sulvanite Cu3NbTe4 (P-43m) by r²SCAN+SOC => valence-band spin-orbit splitting ΔSO 0.26 eV, valence-band spin splitting Δv 2 meV, spin-orbit-induced spin splitting in the conduction band 2 meV, conduction-band spin-splitting coefficient α 0.11 eV Å
BaH2Br4 (Fdd2) by r²SCAN+SOC => valence-band spin-orbit splitting ΔSO 0.19 eV, valence-band spin splitting Δv 18 meV, valence-band spin-splitting coefficient α 0.11 eV Å, spin-orbit-induced spin splitting in the conduction band 0.00 meV
cotunnite-type ThS2 by r²SCAN+SOC => valence-band spin-orbit splitting ΔSO 0.38 eV, valence-band spin splitting Δv 0.00 meV, valence-band spin-splitting coefficient α 0.00 eV Å, spin-orbit-induced spin splitting in the conduction band 0.00 meV, conduction-band spin-splitting coefficient α 0.00 eV Å
antiperovskite Rb3AuO (Pm-3m) by r²SCAN+SOC => valence-band spin-orbit splitting ΔSO 0.004 eV, valence-band spin splitting Δv 0.00 meV, valence-band spin-splitting coefficient α 0.00 eV Å, spin-orbit-induced spin splitting in the conduction band 0.00 meV, conduction-band spin-splitting coefficient α 0.00 eV Å
Mg6Sn2Ge (P-3m1) by r²SCAN+SOC => valence-band spin-orbit splitting ΔSO 0.42 eV, valence-band spin splitting Δv 0.00 meV, valence-band spin-splitting coefficient α 0.00 eV Å, spin-orbit-induced spin splitting in the conduction band 0.00 meV, conduction-band spin-splitting coefficient α 0.00 eV Å
Rb2HgSe2 (Ibam) by r²SCAN+SOC => valence-band spin-orbit splitting ΔSO 0.28 eV, valence-band spin splitting Δv 0.00 meV, valence-band spin-splitting coefficient α 0.00 eV Å, spin-orbit-induced spin splitting in the conduction band 0.00 meV, conduction-band spin-splitting coefficient α 0.00 eV Å
Ag2IBr (I-42d) by r²SCAN+SOC => valence-band spin-orbit splitting ΔSO 0.39 eV, valence-band spin splitting Δv 10 meV, valence-band spin-splitting coefficient α 0.09 eV Å, spin-orbit-induced spin splitting in the conduction band 0.00 meV
rock salt SrO (Fm-3m) by r²SCAN+SOC => valence-band spin-orbit splitting ΔSO 0.060 eV, valence-band spin splitting Δv 0.00 meV, valence-band spin-splitting coefficient α 0.00 eV Å, spin-orbit-induced spin splitting in the conduction band 0.00 meV, conduction-band spin-splitting coefficient α 0.00 eV Å
panichiite ((NH4)2SnCl6) by r²SCAN+SOC => valence-band spin-orbit splitting ΔSO 0.069 eV, valence-band spin splitting Δv 0.00 meV, valence-band spin-splitting coefficient α 0.00 eV Å, spin-orbit-induced spin splitting in the conduction band 0.00 meV, conduction-band spin-splitting coefficient α 0.00 eV Å
pyrochlore Lu2Sn2O7 by r²SCAN+SOC => valence-band spin-orbit splitting ΔSO 0.024 eV, valence-band spin splitting Δv 0.00 meV, valence-band spin-splitting coefficient α 0.00 eV Å, spin-orbit-induced spin splitting in the conduction band 0.00 meV, conduction-band spin-splitting coefficient α 0.00 eV Å
BaCa4Se5 (C2/m) by r²SCAN+SOC => valence-band spin-orbit splitting ΔSO 0.40 eV, valence-band spin splitting Δv 0.00 meV, valence-band spin-splitting coefficient α 0.00 eV Å, spin-orbit-induced spin splitting in the conduction band 0.00 meV, conduction-band spin-splitting coefficient α 0.00 eV Å
Al4SbAs3 (P-43m) by r²SCAN+SOC => valence-band spin-orbit splitting ΔSO 0.42 eV, valence-band spin splitting Δv 0.00 meV, spin-orbit-induced spin splitting in the conduction band 0.00 meV
sulvanite Cu3NbSe4 (P-43m) by r²SCAN+SOC => valence-band spin-orbit splitting ΔSO 0.052 eV, valence-band spin splitting Δv 0.00 meV, spin-orbit-induced spin splitting in the conduction band 1 meV, conduction-band spin-splitting coefficient α 0.06 eV Å
Ba3OS2 (P-3m1) by r²SCAN+SOC => valence-band spin-orbit splitting ΔSO 0.12 eV, valence-band spin splitting Δv 0.00 meV, valence-band spin-splitting coefficient α 0.00 eV Å, spin-orbit-induced spin splitting in the conduction band 0.00 meV, conduction-band spin-splitting coefficient α 0.00 eV Å
cubic perovskite RbCaF3 by r²SCAN+SOC => valence-band spin-orbit splitting ΔSO 0.031 eV, valence-band spin splitting Δv 0.00 meV, valence-band spin-splitting coefficient α 0.00 eV Å, spin-orbit-induced spin splitting in the conduction band 0.00 meV, conduction-band spin-splitting coefficient α 0.00 eV Å
Sr8Sb5I (I-4) by r²SCAN+SOC => valence-band spin-orbit splitting ΔSO 0.51 eV, valence-band spin splitting Δv 0.00 meV, spin-orbit-induced spin splitting in the conduction band 0.00 meV